Q: What does r2SCAN+rVV10 give for Ge/Ce co-doped tetragonal ZrO₂ (P42/nmc) with 6.25% Ge and 6.25% Ce on the cation sites (stress-free, one quasi-random Zr28Ge2Ce2O64 cell)?
A: The effective coordination of Ge atoms is 4.0, the average bond length lav of Ge is 1.791 Å, the effective coordination of Zr atoms is 6.9, the average bond length lav of Zr is 2.160 Å, the effective coordination of Ce atoms is 7.8 and the average bond length lav of Ce is 2.305 Å.